Simulation summary

According to B2GP-PLYP-D3(BJ)//ωB97X-D3(BJ), e + TaCl$_4$(NH$_2$) → NH$_2$ + TaCl$_4$+ + 2e (dissociative ionization, gas phase) (remark: not checked against measurements) has a reaction threshold energy from thermochemistry at 0 K of 10.76 eV.

According to HSE06-D3//r²SCAN+rVV10, MgCp2 adsorbed on amorphous Si3N4 with 4.3 NH2 and 4.3 NH per nm² (adsorbed without dissociation, 0.86/nm²) (remark: not checked against measurements; partly dissociated, with a bond stretched by over 18%; one small patch, and a learned potential made the glass; the surface is metastable, as it has a lower form) has an electronic adsorption energy ΔE$_{ads}$, exothermic negative of -1.44 eV.

According to rev-vdW-DF2//r²SCAN+rVV10, the reaction H(g) + SiH3* → SiH2* + H2(g) (abstraction by a radical) at a surface C atom on otherwise H-terminated 4H-SiC(000-1) (one C neighbour carrying H, 0.98 nm² slab cell) (remark: not checked against measurements) has a reactant adsorption energy (negative if bound) of -0.09 eV, a ΔE$_{rxn}$ (separated reactants → separated products) of -0.83 eV, a reaction energy ΔE from non-interacting reactants to adsorbed products, desorption not included of -0.89 eV and a gaseous product desorption energy of 0.06 eV.

According to r²SCAN+rVV10, the band of the bend of CH bonded to two C and Ru (mixed with the C-C stretch of CH bonded to two C and Ru; the highest in wavenumber of 5 such; 2 modes per cell) at the reacting site after the step O-H* + RuCp2 → O-Ru(C5H5)* + CpH on (101)-oriented alpha-cristobalite SiO$_2$ with 4.9 Q3 Si-OH surface sites per nm² (1.6 nm² surface cell) (remark: such values missed their lab check in r2SCAN+rVV10; the product may have lower forms) has a harmonic frequency ω of the band's lowest-frequency mode of 1407 cm^-1 and a highest harmonic frequency in the band of 1427 cm^-1.

At the r²SCAN+rVV10 level, the reaction [C4H9S]* + AlMe3 → Me* + [C4H9S]AlMe2* (AlMe3 = trimethylaluminium) at a full inhibitor layer of butanethiol (bound by BuSH → C4H9S* + ½ H2; 5.7 per nm²), less one molecule per cell, on bare Ru(0001) (1.57 nm² cell) (remark: not checked against measurements) shows a final-state energy with products adsorbed, relative to reactants at infinite separation of -0.96 eV.

At the LC-ωPBE-D3(BJ)/SMD//B3LYP-D4 level, the H$_3$PO$_4$-promoted aqueous-phase hydrolysis of the Si-N linkage in the Si(CH$_3$)$_2$(NH$_2$)-NHSiH$_3$ cluster representing SiCN (3 extra explicit H2O, [etchant] = 1 M, associative pathway) (remark: this method missed its lab check) shows a ΔG$_{PC}$ relative to isolated reactants (T = 25 °C) of -45.1 kJ mol⁻¹.

According to LAK + defect scattering theory, an Al-on-Pt substitution (AlPt) in orthorhombic platinum silicide (Pnma, orthorhombic) (remark: not checked against measurements; the crystal distorts easily, so it may depend on the cell) has an orientationally averaged specific residual resistivity (dilute limit) of 34.7 μΩ cm per at.%.

According to r²SCAN on r²SCAN+rVV10 geometries, a C atom (in C11H24HfN3; bonded to 3 H and N; one of 6 alike) of reacted HfCp(NMe2)3 (turned into C11H24HfN3 (with H from the slab, on O)) on hydroxylated m-ZrO$_2$(-111) at a bridging OH coverage of 4.5 nm⁻² (at a coverage of 0.75/nm²) (remark: other products may be lower) has a Bader atomic charge q(C) in the electronic ground state of 0.31 e, a QTAIM charge of C in the presence of the core hole, including the hole's charge of -0.79 e, an increase in the adsorbate's Bader electron population with the core hole (an overestimate of the charge transfer) of 0.10 and a max–min spread in initial-state C 1s chemical shifts among like atoms of 0.34 eV.

According to r²SCAN+rVV10, Ir/Ir(111), single adatom at an A-type step with alternating Ir and Ge edge atoms (remark: the adatom is metastable, as it's lower once it enters or rearranges the surface; the added element's arrangement is assumed) has a total-energy difference, adatom at the base of the step minus adatom on the terrace of -1.527 eV.

At the r²SCAN+rVV10 level, a fully strained (unrelaxed in-plane) epitaxial W layer on Rh(111) shows a minimum principal in-plane strain of the film relative to its bulk bcc (110) plane (tension positive) of -15.3 %, a higher principal in-plane strain of the film from lattice mismatch, relative to its own bcc (110) (tensile > 0) of 3.8 % and a biaxial strain ε vs. fcc (111) at equal volume per atom (tensile > 0) of -4.9 %.

According to r²SCAN + Kubo-Greenwood on PBEsol geometries, randomly distributed Pd_Si substitutional defects in hexagonal palladium silicide (P-62m, hexagonal) (concentration 10% on the silicon sublattice, 3.2 per 100 sites overall, frozen ions, orientationally averaged) (remark: not checked against measurements; part may come from the host's own distortion; many defects may have changed form on relaxing) has an electrical resistivity in the T → 0 limit of 72.7 μΩ·cm and a specific residual resistivity of the defects ρ$_0$/c of 23 μΩ cm per % of sites.

According to RPBE//rev-vdW-DF2, the decomposition of adsorbed SiO to O and Si adatoms over cobalt/silicon-terminated CoSi(100) (remark: not checked against measurements) has an energy change of the surface reaction, each species adsorbed on its own of 0.50 eV.

According to binary-encounter-Bethe (BEB) theory on Hartree-Fock orbitals with an ωB97M-V threshold, gaseous AlMeCl (name: chloro(methyl)aluminium) (remark: not checked against measurements) has an electron-impact TICS at 8 eV of 0.0548 Å², an electron-impact TICS at 10 eV of 0.439 Å², an electron-impact TICS at 12 eV of 0.796 Å², an electron-impact TICS at 15 eV of 1.93 Å², an electron-impact TICS at 20 eV of 4.36 Å² and an electron-impact TICS at 30 eV of 7.28 Å².

At the r²SCAN+rVV10 level, an isolated Bi atom on suspended graphene with a 555-777 reconstructed double vacancy (where the atom settles on the sheet) (remark: this method missed its lab check) shows an out-of-plane distance from the center plane of the sheet of 2.52 Å.

According to r²SCAN+rVV10, N$_2$H$_4$ adsorbed on TiN(111) whose next N layer is made up entirely of O, with one H per three O, attached to O (adsorbed without dissociation, 1.08/nm²) (remark: not checked against measurements; an idealized termination; at best metastable, as a reacted form is lower in r2SCAN+rVV10) has an electronic adsorption energy ΔE$_{ads}$, exothermic negative of -0.89 eV.

At the GGA-PBEsol level, wz-AlN:Zn,Mo with 6.25% Zn and 2.08% Mo as percentages of all cation sites (cell and ions relaxed to zero stress, one Al$_{44}$Zn$_3$MoN$_{48}$ SQS cell, single ferroelectric domain) (remark: not checked against measurements) shows a piezoelectric modulus e$_{33}$ of 1.64 C m⁻², a piezoelectric modulus e$_{31}$ of -0.64 C m⁻², a piezoelectric modulus e$_{15}$ of -0.32 C m⁻² and an e31,f of -1.19 C m⁻².

At the r²SCAN level, a Mo-on-Ge substitution (MoGe) in tetragonal ordered Ge$_{0.25}$Si$_{0.75}$ (P-4m2, tetragonal) (chemically ordered alloy) shows a d$_{NN}$(Mo–Si) at q = 0 of 2.45 Å, a displacement of Mo from the lattice site in charge state 0 of 0.05 Å, a d$_{NN}$(Mo–Si) at q = -1 of 2.41 Å and a displacement of Mo from the lattice site in charge state -1 of 0.03 Å.

According to r²SCAN+rVV10, Pca2₁ Hf$_{0.5}$Zr$_{0.5}$O$_2$ with 6.25% Ca on cation sites, compensated by vacancies on 3.12% of O sites ((111) thin film under +2% biaxial strain, one quasirandom Hf$_{15}$Zr$_{15}$Ca$_2$O$_{62}$ supercell) has a mean Bader net atomic charge on calcium of 1.59 e, a mean Bader net atomic charge on hafnium of 2.73 e, a mean Bader net atomic charge on zirconium of 2.68 e and a mean Bader net atomic charge on oxygen of -1.36 e.

According to ωB97M-V//ωB97X-D3(BJ), gaseous VO2 (name: vanadium dioxide) (remark: not checked against measurements; not a one-electron transition, so may not be a spectrum's first strong band) has an EA_vert of 1.85 eV and a vertical photodetachment energy of the anion of 2.00 eV.

At the HSE06-D3(BJ)//r²SCAN+rVV10 level, the etch step (*Si)SiF3 + HCl(g) → *SiH + SiClF3(g) (HCl breaking the last Si-Si back bond; once the site has reacted with 2 F2) on (111) surface of silicon with every outermost atom terminated by a single fluorine atom (cell area 1.15 nm²) (remark: not checked against measurements; an adsorbed atom starts beneath the surface; may include the relief of strain in an etched pit; other bonds change too; the product probably lies well above its usual form) shows a ΔE (separated reactants → separated products) of -0.73 eV.

At the transition-state theory on PBE0-D3(BJ) level, the gas-phase reaction ReO3(OiPr) → ReO3(OH) + propene (remark: not checked against measurements) shows a log10 of the first-order rate coefficient at the high-pressure limit, in s⁻¹, at 200 °C of -6.2, a log10 of the first-order rate coefficient at the high-pressure limit, in s⁻¹, at 300 °C of -2.6 and a log10 of the first-order rate coefficient at the high-pressure limit, in s⁻¹, at 400 °C of -0.2.

At the ωB97M-V//r²SCAN+rVV10 level, the reaction Hf* + Cl* + Hhfac(g) → Hf(hfac)* + HCl(g) at a top Hf atom (originally bonded to 4 O and 3 Cl) on chlorinated monoclinic HfO2(-111), with 9.2 Cl per nm² (1.31 nm² cell) (remark: not checked against measurements; includes the strain of a crowded layer; may include a rearrangement of the surface) shows a reaction energy of ligand uptake of -0.85 eV.

According to GGA-PBEsol, a K-on-In substitution (KIn) in c-indium sesquioxide (In site with S$_6$ symmetry, charge state -2) has an interatomic separation r(K-O) for the 6 O atoms closest to K of 2.50 Å.

According to r²SCAN+rVV10, the removal of one surface atom as Cu(g) on Br-adsorbed Cu(111) (θ = 1.5 Br/nm², initially adsorbate-free surface) (0.66 nm² supercell) (remark: not checked against measurements; an upper bound) has a minimum removal energy over the sites sampled, any ligands coming from the surface of 4.84 eV.

According to transition-state theory on r²SCAN+rVV10 (no better than guessing on published processes), the initial uptake of dimethylbis(methylcyclopentadienyl)hafnium with no inhibitor on bare W(110) vs. amorphous Si$_3$N$_4$, NH$_2$ and NH densities 4.3 and 4.3 nm⁻² (precursor gas at 10 Pa) (remark: this method missed its lab check on sticking probabilities; first steps on ideal surfaces, not a film's selectivity; one patch of a glass that a learned potential made; the slab has a lower form; this approach missed its lab check on selectivity; uptake on W(110) may be too high) has a log10 uptake rate on W(110) minus log10 uptake rate on Si$_3$N$_4$ at 150 °C of 9.1, a log10 uptake rate on W(110) minus log10 uptake rate on Si$_3$N$_4$ at 250 °C of 8.7 and a log10 uptake rate on W(110) minus log10 uptake rate on Si$_3$N$_4$ at 350 °C of 8.4.

According to r²SCAN+rVV10 with PBEsol's Born charges and ε∞, rutile TiO$_2$ with 1 Ti replaced by Sc and 1 by V in a supercell of 8 formula units (lowest in energy of the configurations sampled, zero-stress P1 structure, undistorted rutile axes a ≤ b, monodomain at 0 K with strain held fixed) (remark: this method missed its lab check; the cell is polar, so this may be a frozen ferroelectric's response; undoped rutile TiO2 comes out much too soft) has an isotropic average of the static dielectric tensor of 62.7, a zero-frequency relative permittivity along a of 55.5, a static permittivity ε$_b$ of 58.7 and a c-axis static κ of 73.7.

At the HSE level, a Si dangling bond (back-bonded to one Ge, one O and one Si) with added Cl near the interface between HfO$_2$/SiO$_2$ and Si$_{0.75}$Ge$_{0.25}$(001) strained to the Si lattice (0.6 Å into the Si$_{0.75}$Ge$_{0.25}$ from interface 1, its upper (001) face against SiO$_2$) (remark: one site in one model) shows a M$_{tot}$ (spin) for charge state 0 of 0.00 μ_B, a shortest bond distance from the Cl atom, to a neighbouring Si, charge state 0 of 2.078 Å and an IAO partial charge on Cl (charge state 0) of -0.28 e.

According to DD-RSH-CAM, a Ti interstitial (Ti$_\text{i}$) in zinc-blende boron phosphide (F-43m, cubic) (remark: a lower state may be missing; less sure for a partly filled d or f shell; this method missed its lab check) has an E(+2/+1) - E$_{VBM}$ of 0.38 eV, an E$_{CBM}$ - E(+2/+1) of 1.57 eV, an E(+1/0) - E$_{VBM}$ of 1.35 eV, an E$_{CBM}$ - E(+1/0) of 0.60 eV, an E(0/−1) - E$_{VBM}$ of 1.71 eV and an E$_{CBM}$ - E(0/−1) of 0.24 eV.

At the BEEF-vdW on rev-vdW-DF2 geometries level, an ordered monolayer of the thiol C8H18S (R-SH → RS* + H*, R = octyl, H* on a surface anion) on bare AlN(10-10) (remark: this kind of calculation missed its lab check) shows a packing density with the lowest energy per molecule among 2.59, 3.24 and 4.32 of 3.24 molecules/nm².

According to RPBE//r²SCAN+rVV10, the etch step *ReO2 + *O → ReO3(g) (the Re is an adatom, and takes O from the terrace) on Re(0001) with 8.6 O/nm² on the terrace (1.05 nm² supercell) (remark: not checked against measurements) has a ΔE$_r$ for forming the adsorbed products, before they desorb of 0.24 eV and an energy change to the adsorbed product in its lowest-energy binding mode found of 0.14 eV.

At the HSE06 on r²SCAN geometries level, a Zn atom (bonded to 4 O at 1.91 to 2.01 Å) (the higher in coupling of 2 such) in a-InGaZnO$_4$ cooled at a rate of 3 × 10¹² K/s (defect-free quenched configuration #8) (remark: such values missed their lab check; a learned potential made the glass) shows a C_Q(⁶⁷Zn) of 17.1 MHz.

According to r²SCAN+rVV10, the reaction P-O + H2O → P-OH + H-O of one molecule with one P-O bond in PSG with a cation fraction P/(P + Si) of 1/9 (model Si$_{32}$P$_4$O$_{74}$) (at one 1.58 Å bond picked for a low transition state and for a low product, with the attacked P bonded to 4 O, and the leaving O to 1 P and 1 Si at an angle of 147° to the bond, in the product) (remark: the glass is a bond-switching model; other bonds change too) has a Bader charge on P at the site of attack of 3.75 e, a net atomic charge of the leaving O from Bader analysis of -1.49 e, a q$_{Bader}$(O of the molecule) of -1.45 e and a Bader charge on the transferred H atom of 0.68 e.